With DFT (r2SCAN), we obtain for FeGa₂Al₆ in P6̄2m a density of states N(E) averaged over approximately EF ± 0.2 eV of 0.257 states/eV per atom, a spin polarization around the Fermi energy of 10.71 % and a max. atomic spin moment ms of 0.745 Bohr magnetons.
With HSE03, we obtain for La₂Ag₂SiSn in P3m1 a density of states N(E) averaged over approximately EF ± 0.2 eV of 0.188 states/eV per atom.
With optB88-vdW, we obtain for Pt₂S₃Te in P3m1 (+3% biaxial (0001) strain at constant perpendicular cell length) a density of states N(E) averaged over approximately EF ± 0.2 eV of 0.239 states/eV per atom, a strain energy per atom of 23.19 meV/atom and an average in-plane stress (tensile positive) of 5.719 GPa.
With rev-vdW-DF2, we obtain for TaWNb2C4 in Pmm2 (on the lattice of TaWMo2C4) a density of states N(E) averaged over approximately EF ± 0.2 eV of 0.606 states/eV per atom.
With vdW-DF, we obtain for ScInBiO₂ in I4mm (+2.4% biaxial (001) strain at constant perpendicular cell length) a density of states N(E) averaged over approximately EF ± 0.2 eV of 0.245 states/eV per atom.
With PBEsol+D3, we obtain for CdSb₂ in P3̄m1 a density of states N(E) averaged over approximately EF ± 0.2 eV of 0.409 states/eV per atom and a mean carrier speed at the Fermi energy of 8.884 10⁵ m/s.
Calculations on MoAu3 in P63/mmc with TPSS yield a density of states N(E) averaged over approximately EF ± 0.2 eV of 1.000 states/eV per atom.
With SCAN+rVV10, we obtain for La2RuZn3 in R-3m a density of states N(E) averaged over approximately EF ± 0.2 eV of 0.727 states/eV per atom.
Calculations on SrZnPd₂Ga in I4̄m2 with DFT (PBEsol) yield a density of states N(E) averaged over approximately EF ± 0.2 eV of 0.421 states/eV per atom, a direction-averaged ωp of 5.528 eV, a ħω_p,ab of 6.040 eV, a bulk resistivity × MFP, directional mean of 12.84 10⁻¹⁶ Ω m² and a ρλ perpendicular to the c-axis of 11.02 10⁻¹⁶ Ω m².
Calculations on TaCo₂Ni in P4/mmm with DFT (r2SCAN) yield a density of states N(E) averaged over approximately EF ± 0.2 eV of 0.287 states/eV per atom, a mean carrier speed at the Fermi energy of 3.549 10⁵ m/s, a spin polarization around the Fermi energy of -84.77 % and a max. atomic spin moment ms of 0.619 Bohr magnetons.
Calculations on BaPd₂Sn₂ in C2/m with DFT (r2SCAN) yield a density of states N(E) averaged over approximately EF ± 0.2 eV of 0.523 states/eV per atom.
Calculations on LaRu₂SiAs in I4mm (at a pressure of 6 GPa) with rev-vdW-DF2 yield a density of states N(E) averaged over approximately EF ± 0.2 eV of 0.420 states/eV per atom.